Q: What does r2SCAN+rVV10 give for an orthorhombic (Pca2_1) Hf0.5Zr0.5O2(001) ferroelectric capacitor with Ti-terminated TiN(111) electrodes at zero bias (8 cation planes thick, ordered alloy, rock-salt TiN strained to fit the film, abrupt single-domain model, polarization counted from cubic fluorite, with Ta in place of the metal of the electrode's first plane at its top interface, polarized toward the top interface, at the interface that the polarization points away from) (remark: not checked against measurements)?
A: The areal number density of film Hf to electrode Ti contacts is 12.6 per nm², the length of the shortest contact between hafnium in the film and titanium in the electrode is 2.95 angstrom and the average Hf–Ti contact length (Hf in the film, Ti in the electrode) is 3.42 angstrom.